* 180° domain wall on (11-20) in R3c LiNb0.636Ta0.364O3, the Y wall, one random arrangement of 220 sites: LDA on r2SCAN+rVV10 geometries (remark: not checked against measurements) domain wall energy per unit area 96 mJ/m², mean domain-wall motion barrier (rigid planar wall, one step) 28 mJ/m²
* gaseous C2F4, name: tetrafluoroethylene: binary-encounter-Bethe (BEB) theory on Hartree-Fock orbitals with an ωB97M-V threshold maximum of the total ionization cross section σ_ion(E) for electron collisions 6.67 Å²
* gaseous AsI, name: arsenic monoiodide: binary-encounter-Bethe (BEB) theory on Hartree-Fock orbitals with an ωB97M-V threshold (remark: not checked against measurements) maximum of the total ionization cross section σ_ion(E) for electron collisions 9.68 Å², peak position of the electron-impact ionization cross section 52 eV
* CH2CHC on Mo/N-terminated β-Mo2N(001): RPBE//rev-vdW-DF2 (remark: the same calculation in rev-vdW-DF2 missed its lab check; the program warned about an electronic state) formation energy (reference species: CH4(g), H2(g)) 3.30 eV
* amorphous In-Ga mixed oxide with a molar In-to-Ga ratio of 1:1, O atom (bonded to 1 In and 2 Ga; 2.35 Å from the defect) at an O vacancy holding two H (charge 0; as two H on metals; the missing O was bonded to 1 In and 2 Ga; nearest metals Ga at 1.9 Å, Ga at 2.0 Å, In at 2.2 Å, In at 3.5 Å and Ga at 3.7 Å): HSE06 on r2SCAN geometries (remark: such values missed their lab check; a learned potential made the glass) ¹⁷O C_Q 6.39 MHz
* hydroxyl-terminated monoclinic HfO2(-111) with 2.3 terminal and 2.3 bridged OH per nm², band of the bend of OH bonded to two Hf (the 2nd highest in wavenumber of 5 such; 2 modes per cell) at the reacting site after the step O-H* + HfI4 → O-HfI3* + HI, A_cell = 1.3 nm²: r2SCAN+rVV10 (remark: such values missed their lab check in r2SCAN+rVV10; the product may have lower forms) ω_harm (lowest mode of the band) 972 cm^-1, ω_harm (highest mode of the band) 988 cm^-1, band position in the harmonic approximation with the electric vector perpendicular to the surface 984 cm^-1, IR frequency in the harmonic approximation, with the E-field along the surface 978 cm^-1
* the reaction CCHCCHCO* → CHCCHC* + CO* on Ru(0001): RPBE//rev-vdW-DF2 (remark: not checked against measurements) ΔE_r (each adsorbed species calculated separately) -0.72 eV
* clean Si-Co-Si trilayer-terminated CoSi2(111), surface Co atom (bonded to 7 Si, and to Al of the adsorbate; 0.6 Å below the adsorbate-free surface's top heavy atom) beside intact adsorbed AlMe2Cl, adsorption density 0.91 nm⁻²: RPBE ΔSCF on r2SCAN+rVV10 geometries (remark: its lab check passed, but had no case like this; at best metastable, as a reacted form is lower) XPS chemical shift of Co 2p3/2 from the substrate component -0.01 eV
* ring opening of adsorbed cyclo[C(CH2CH3)(O)CHCHCHCH] to CH3CH2C(O)CHCHCHCH* on Ir(111): optB88-vdW//rev-vdW-DF2 (remark: the same calculation in rev-vdW-DF2 missed its lab check) activation energy from the adsorbed reactant 0.74 eV
* N vacancy in the near-interface region of a SiO2/Si3N4 heterostructure, layer: amorphous Si3N4, distance from interface 1: 4.6 Å, bonded atoms: 3 Si: DFT-r2SCAN (remark: one site in one model; the glass itself may hold the carrier; the same calculation in HSE06 missed its lab check) (0/-1) charge transition level above the VBM of amorphous Si3N4 2.56 eV, (-1/-2) charge transition level above the VBM of amorphous Si3N4 3.01 eV
* hexagonal gallium(III) nitride, Ga self-interstitial (Ga_i), most favourable atomic arrangement for each defect charge: DD-r2SCAN (remark: not checked against measurements) (+3/+2) charge transition level above the VBM 2.15 eV, pressure coefficient of the (+3/+2) transition level relative to the valence band maximum 18 meV/GPa, ∂(E_CBM − ε(+3/+2))/∂P 19 meV/GPa
* H-transfer step from adsorbed HCO to the Mo(110) surface, HCO* → CO* + H*: harmonic transition-state theory on optB88-vdW//rev-vdW-DF2 (remark: the same calculation in rev-vdW-DF2 missed its lab check on barriers) log10 of the forward rate constant in s⁻¹ at 200 °C 7.2, log10 of the forward rate constant in s⁻¹ at 300 °C 8.3, log10 of the forward rate constant in s⁻¹ at 400 °C 9.2, log10 of the backward rate constant in site⁻¹ s⁻¹ at 300 °C and unit coverages 5.7
* free-standing rutile (P42/mnm) SnO2(110) slab with 4 cation layers, 2×1 cell, with 2 × (O replaced by 2 F) on each face per 43 Å² cell: r2SCAN+rVV10 (remark: not checked against measurements; the k-mesh can miss a band edge) electron affinity (EA) based on the bulk conduction band edge, averaged over the top and bottom surfaces 8.10 eV
* clean AlAs(110) surface, reaction P (adatom) + As (top layer) → P (top layer) + As (adatom) (an adatom's exchange into the top layer), lateral cell area of 1.36 nm²: r2SCAN+rVV10 transition-state Bader charge of the reacting P atom -1.53 e, transition-state Bader charge of the reacting As atom -0.55 e
* clean TiN(100) surface, C atom (bonded to 3 H and O) of intact adsorbed SiMe3(OMe), adsorption density 0.86 nm⁻²: r2SCAN ΔSCF on r2SCAN+rVV10 geometries (remark: its lab check passed, but had no case like this; the hole is probably overscreened in this small cell) C 1s core-level binding energy (CLBE, Fermi-level reference, aligned to one measured peak) 287.79 eV
* Er-substituted wurtzite AlN (16.7% cation-site substitution), cell relaxed to zero stress, single Al40Er8N48 SQS, all units switched together via the layered hexagonal phase: r2SCAN+rVV10 (remark: not checked against measurements) ferroelectric switching barrier 230.9 meV per formula unit, ΔE between final and initial polarization states, E_final − E_initial, with dopants kept on their original sites 4.5 meV per formula unit, spontaneous polarization P_s (half the switched charge along c) 120.9 μC/cm2
* restructured a-InGaZnO4 with OH groups after adsorption of 6.9 HCl molecules per nm², A = 1.16 nm² per surface cell: r2SCAN+rVV10 (remark: a rebuilt layer, which a real surface needn't reach; from a provisional projection; one patch of a glass that a learned potential made) mean ICOHP of the intact Ga–O back bonds before modification, for surface Ga bonded to 1 Cl of the added atoms -6.37 eV, mean ICOHP of the intact Ga–O back bonds after modification, for surface Ga bonded to 1 added Cl -5.69 eV
* amorphous TiO2 surface bearing 4.1 OH groups per nm², reaction O-H* + HfCp(NMe2)3 → O-Hf(C5H5)(NMe2)2* + HNMe2 (HfCp(NMe2)3 = (cyclopentadienyl)tris(dimethylamido)hafnium), 1.46 nm² supercell, gas pressure 10 Pa: transition-state theory on rev-vdW-DF2//r2SCAN+rVV10 (remark: this method missed its lab check on sticking probabilities; an upper limit; no saddle was found; one patch of a glass that a learned potential made; the adsorbed molecule has a nearly broken bond) log10(r_net / s⁻¹) per site at 150 °C, competing reactions neglected 4.1, log10(r_net / s⁻¹) per site at 250 °C, competing reactions neglected 4.1, log10(r_net / s⁻¹) per site at 350 °C, competing reactions neglected 4.0, log10(r_net / s⁻¹) per site at 450 °C, competing reactions neglected 4.0
* cubic ordered In0.75Al0.25As (P-43m), Ru dopant on an Al site (Ru_Al), ordered alloy: r2SCAN+rVV10 QTAIM charge of the Ru atom with the defect in the +1 charge state 0.16 e, QTAIM charge of the Ru atom with the defect in the 0 charge state 0.14 e
* bcc niobium metal, Nb vacancy migration, path: a nearest-neighbour hop: DFT-PBEsol (remark: an unconfirmed saddle) E_mig 0.41 eV
* a free-standing (011) film of 8 cation layers cut from polar orthorhombic (Pca21) Hf0.5Zr0.5O2, polar axis c, Hf and Zr in alternate planes, at +3% biaxial strain, bare, faces named by its polarization as cut: one-shot HSE06 on r2SCAN+rVV10 orbitals and geometries (remark: not checked against measurements) excess energy of the equally strained parent bulk over the zero-strain bulk monoclinic polymorph (P21/c) 127.7 meV per cation
* bare RuAl(110), C atom (bonded to 3 H and N; C-N 1.44 Å; one of 2 alike) of intact adsorbed Ti(NMe2)4, coverage 1.00 per nm²: r2SCAN ΔSCF on r2SCAN+rVV10 geometries (remark: not checked against measurements) C 1s core-electron binding energy shift (ΔCEBE) referenced to C attached to 3 H and one N in gaseous Ti(N(CH3)2)4 after addition of the work function of the surface without adsorbates -0.57 eV, initial-state part of the C 1s shift (relative to C bonded to 3 H and N in gaseous Ti(NMe2)4, after adding the adsorbate-free surface's work function) 1.94 eV, final-state (screening) part of the C 1s shift (relative to C bonded to 3 H and N in gaseous Ti(NMe2)4, after adding the adsorbate-free surface's work function) -2.51 eV
* otherwise H-covered Si(001)-2×1 with rebonded SB steps, reaction Br* + H* → HBr(g) (recombinative desorption) at the two atoms of the upper terrace's last dimer (Ge-Br and Ge-H), 4.73 nm² cell: HSE06-D3(BJ)//r2SCAN+rVV10 with a ωB97M-V cluster correction (remark: not checked against measurements) ΔE to the non-interacting products (reaction energy) 2.43 eV, ΔE(ads. products), pre-desorption reaction energy 2.05 eV, ΔE_des of the gaseous product 0.38 eV
* Be-substituted wurtzite ZnO (25% cation-site substitution), no applied stress, one SQS realization with cell contents Zn36Be12O48, uniformly poled (one domain): DFT-r2SCAN (remark: not checked against measurements) elastic constant C11 243 GPa, elastic constant C12 129 GPa, elastic constant C13 112 GPa, elastic constant C33 248 GPa, elastic constant C44 52 GPa
* non-crystalline In–Ga–Zn oxide with [In]:[Ga]:[Zn] = 4:1:1, In atom (with a share of the trapped electrons; neighbours O at 2.08, 2.15 and 2.16 Å; nearest metal Zn at 2.74 Å; 1.78 Å from the defect) at an O vacancy holding one H (charge -1; as H on metal; the missing O was bonded to 1 In and 2 Ga; nearest metals Zn at 1.7 Å, In at 1.8 Å, In at 2.3 Å, In at 2.4 Å and Ga at 3.5 Å): LAK ΔSCF on r2SCAN geometries (remark: not checked against measurements; a learned potential made the glass; metals trap two of the electrons, and in HSE06 such forms are almost never as stable as charge +1; without the cell's charged background, about 0.2 eV higher per unit of positive charge) In 3d core-level binding energy shift relative to the In average in the defect-free film 0.08 eV
* a regular O atom near the interface of amorphous SiO2 on β-Ga2O3(-201), 1.3 Å into the amorphous SiO2 from interface 2, total charge +1, reaction: among the atoms of O-H, a step that breaks Ga-O, Ga-O and O-H and forms O-H: DFT-HSE06 (remark: one path at one site in one model; the products have a lower arrangement; not checked against measurements) energy change of the reaction (products minus reactants) 0.62 eV
* gaseous WMe6, name: hexamethyltungsten: ωB97M-V without VV10//ωB97X-D3(BJ) electric dipole moment 1.17 D
* β-Si3N4(0001) with 6.0 NH2 and 6.0 NH per nm², reaction N-SiH3* + N → N-SiH2* + NH (hydrogen abstraction by a radical; following N-H* + SiH3(NiPr2) → N-SiH3* + HNiPr2; the grafted Si is bonded to one NH of the surface), 1.50 nm² cell: HSE06-D3(BJ)//r2SCAN+rVV10 (remark: not checked against measurements) E_rxn (non-interacting reactants to non-interacting products) 0.19 eV, E(adsorbed products before desorption) − E(separated reactants) -0.01 eV, energy required to desorb the gaseous product 0.21 eV
* wet-etch step in which aqueous HF2⁻ and NH4⁺ together break the Ge-O bond of the GeO2 model Ge(OH)3-OGe(OH)3, reactants plus 3 explicit H2O, preformed etchant complex conc. 1 M, associative mechanism: ωB97M-V/SMD//B3LYP-D4 (remark: this method missed its lab check; in ωB97M-V/SMD it lies below a neighboring minimum, so is no barrier from that side) Gibbs free energy change from the isolated reactants to the second transition state (hydrogen transfer) at 25 °C 4.3 kJ/mol
* O vacancy in the vicinity of the a-In2O3/a-HfO2 interface, 2.6 Å into the amorphous In2O3 from interface 2, total charge +1, reaction: H in the O vacancy → the vacancy + H on a nearby anion: DFT-HSE06 (remark: one path at one site in one model; may include a change elsewhere in the stack; not checked against measurements) forward activation energy 1.33 eV
* Ge3≡Ge• dangling bond near the GeO2/Ge(001) interface, 1.5 Å into the Ge from interface 2, total charge 0, reaction: Ge-H → bare Ge + H in a nearby bond: DFT-HSE06 (remark: one path at one site in one model; not checked against measurements) forward activation energy 2.03 eV, reverse barrier 0.64 eV, energy change of the reaction (products minus reactants) 1.39 eV
* hydroxylated α-Al2O3(0001), with 15.3 bridging OH per nm², etch step *Al + *OH + HF(g) → *Al-F + H2O(g) (HF turning OH into H2O), 1.37 nm² cell: transition-state theory on HSE06-D3(BJ)//r2SCAN+rVV10 (remark: not checked against measurements; a lower path may exist) log10(rate/s⁻¹) per free site, from the gas at 1 Torr and 250 °C -7.6, log10(rate/s⁻¹) per free site, from the gas at 1 Torr and 600 °C -3.3, common logarithm of the elementary-step rate constant in s⁻¹ at 25 °C, referenced to the adsorbed state -19.6, common logarithm of the elementary-step rate constant in s⁻¹ at 250 °C, referenced to the adsorbed state -5.4, common logarithm of the elementary-step rate constant in s⁻¹ at 600 °C, referenced to the adsorbed state 2.1